Computed values

- As3 Bi2 La6 Sb1 [C2/m, monoclinic]: BEEF-vdW (remark: doubtful: it includes the strain energy of another functional's geometry) formation energy referenced to the P4/mmm phases of La2AsBi and La2AsSb -0.157 meV/atom